Computed values

When Hf(OiPr)4 adsorbed on bare Co(0001) (coverage 0.68 per nm², intact) is calculated with r²SCAN+rVV10 (remark: this method missed its lab check; counts from the monomer, though the vapour can be largely dimers), the adsorption energy (negative if bound) is -2.59 eV.